First-principles data

* SiO2 (amorphous, OH surface density 4.1/nm²), etch step (*O)2SiF2 + HF(g) + MeOH(g) → (*O)SiF3 + *OH + CH3OH(g) (HF breaking the Si-O back bond, with MeOH as the proton's relay; once the site has reacted with 1 HF), at the Si that starts bonded to F at 1.57, F at 1.58, O at 1.60 and O at 1.61 Å, whose 1.61 Å bond breaks, 1.45 nm² cell: HSE06-D3(BJ)//r2SCAN+rVV10 (remark: r2SCAN+rVV10 missed its lab check on barriers; a higher saddle may lie on the way; one patch of a glass that a learned potential made; one site of one small amorphous model; the surface is metastable, as it has a lower form) backward activation energy Ea,b (adsorbed products as reference) 0.25 eV
* (100)-(2×1) Si0.5Ge0.5 with one F on each dimer atom, etch step (*Ge)GeF3 + *Ge-F → *Ge + *Ge + GeF4(g) (GeF4 leaving, with a neighbour's F; once the site has reacted with 2 F2), 1.22 nm² cell: HSE06-D3(BJ)//r2SCAN+rVV10 (remark: r2SCAN+rVV10 missed its lab check on barriers; a higher saddle may lie on the way; one random arrangement of the alloy; the saddle covers only a later part of the step; the saddle covers only part of the step) transition-state energy relative to the adsorbed products 0.51 eV
* regular O atom near the interface of SiO2 on Si0.75Ge0.25(001) strained to Si, 0.5 Å into the amorphous SiO2 from interface 2, total charge +1, reaction: H in a bond of the channel → H on the interface's O: hybrid DFT (HSE06) (remark: one path at one site in one model; an end point may not be fully relaxed; more than one step, with one saddle converged; not checked against measurements) ETS − EFS 1.19 eV
* β-Si3N4(0001) with 6.0 × 10¹⁴ NH2/cm² and 6.0 × 10¹⁴ NH/cm², etch step (*N)2ZrF2 + HF(g) → (*N)ZrF3 + *NH (HF breaking the Zr-N back bond; once the site has reacted with 1 HF; Zr in place of the reacting Si atom; the site also has a dative bond to *NH; the site also has a dative bond to *NH2), 1.50 nm² cell: r2SCAN+rVV10 (remark: this method missed its lab check on barriers; a higher saddle may lie on the way; the saddle covers only a later part of the step; the saddle covers only part of the step; the saddle may be that of another motion) Ea (reverse) 0.79 eV
* Si(001)-(2×1)-Cl surface with SB steps (rebonded), reaction PH3(g) + Cl* → PH2* + HCl(g) (exchange with a surface group; the two bonds swap partners) at a surface Si atom that is rebonded to a step, 4.73 nm² cell: ωB97M-V//r2SCAN+rVV10 (remark: not checked against measurements; a higher saddle may lie on the way; the saddle covers only a later part of the step; the saddle covers only part of the step) energy barrier of the reverse surface reaction, from adsorbed products 0.28 eV
* H-terminated Ge(100)-(2×1), one H per dimer atom, etch step (*Ge)2(*GeH)GeCl + Cl(g) → (*Ge)2GeCl2 + *GeH• (Cl• breaking the Ge-Ge dimer bond), 1.28 nm² cell: rev-vdW-DF2//r2SCAN+rVV10 (remark: r2SCAN+rVV10 missed its lab check on barriers; a barrierless path may exist; a lower path may exist; its electronic state is in doubt; semilocal DFT tends to lower or remove radicals' barriers; the etchant has already bound at the start; the saddle covers only part of the step; the saddle may be that of another motion) Eb,rev 0.15 eV